Calculated properties

| Crystal | Symmetry | Case | Functional | Remark | Calculated band gap [eV] | experiment |
|---|---|---|---|---|---|---|
| cubic GeTe | Fm-3m | at 2 GPa | HSEsol | doubtful: the result may have an error that comes from the set-up or the analysis | 0.31 | GeTe (amorphous) at ambient pressure: optical gap 0.7 eV (amorphous) |